{"compound": "Ni2In-type MnNiGe", "system": "(11-20) slab, 8.2 Å slab", "method": "SevenNet-0 (machine-learned potential)", "specific surface energy [J/m^2]": 1.2}
{"compound": "In4GaSb5", "space_group": "Cm, monoclinic", "system": "(010) slab, 7.0 Å slab", "method": "GGA-PBE", "specific surface energy [J/m^2]": 0.4}
{"compound": "B1 PbSe", "system": "(110) slab, 6.5 Å slab", "method": "GGA-PBEsol", "remark": "doubtful: it includes the strain energy of another functional's geometry", "specific surface energy [J/m^2]": 0.6}
{"compound": "HfTiNbN3", "space_group": "Imm2", "system": "(010) surface, 6.5 Å film", "method": "MACE-MPA-0 (machine-learned potential)", "specific surface energy [J/m^2]": 1.3}
{"compound": "LiGaO2", "space_group": "I4_1/amd, tetragonal", "system": "(001) slab, 6.4 Å slab", "method": "SevenNet-l3i5 (machine-learned potential)", "specific surface energy [J/m^2]": 1.0}
{"compound": "NbW", "space_group": "Cmme, orthorhombic", "system": "(001) slab, 9.2 Å slab", "method": "MACE-MPA-0 (machine-learned potential)", "specific surface energy [J/m^2]": 2.4}
{"compound": "Li2VO2F", "space_group": "C2/m, monoclinic", "system": "(100) slab, 8.8 Å slab", "method": "r2SCAN+D3(BJ)", "specific surface energy [J/m^2]": 2.4}
{"compound": "MgCdS2", "space_group": "P3m1, trigonal", "system": "(11-20) slab, 8.2 Å slab", "method": "LDA", "remark": "doubtful: it includes the strain energy of another functional's geometry", "specific surface energy [J/m^2]": 0.6}
{"compound": "TaVN2", "space_group": "Imm2, orthorhombic", "system": "(100) slab, 4.3 Å slab", "method": "GGA-PBEsol", "remark": "doubtful: it includes the strain energy of another functional's geometry", "specific surface energy [J/m^2]": 3.6}
{"compound": "CuAl7", "space_group": "Cmmm, orthorhombic", "system": "(010) slab, 5.8 Å slab", "method": "MACE-MPA-0 (machine-learned potential)", "specific surface energy [J/m^2]": 0.8}
{"compound": "α-ZrSi", "space_group": "Pnma, orthorhombic", "system": "(010) slab, 3.8 Å slab", "method": "GGA-PBEsol", "remark": "doubtful: it includes the strain energy of another functional's geometry", "specific surface energy [J/m^2]": 2.1}
{"compound": "InGaAsSb", "space_group": "R3m", "system": "(11-20) surface, 6.5 Å film", "method": "GGA-PBEsol", "specific surface energy [J/m^2]": 0.4}
{"compound": "ZnAl2", "space_group": "P-3m1, trigonal", "system": "(10-10) slab, 14.5 Å slab", "method": "PW91", "remark": "doubtful: it includes the strain energy of another functional's geometry", "specific surface energy [J/m^2]": 0.8}
{"compound": "Lu2Pd2Pb", "space_group": "P4/mbm", "system": "(100) surface, 7.7 Å film", "method": "r²SCAN", "specific surface energy [J/m^2]": 1.2}
{"compound": "MoFeAl6", "space_group": "C2/m, monoclinic", "system": "(010) slab, 7.3 Å slab", "method": "GGA-PBEsol", "remark": "doubtful", "specific surface energy [J/m^2]": 1.8}
{"compound": "antifluorite Mg2Ge", "space_group": "Fm-3m", "system": "(311) surface, 17.3 Å film", "method": "LDA", "remark": "doubtful: it includes the strain energy of another functional's geometry", "specific surface energy [J/m^2]": 1.3}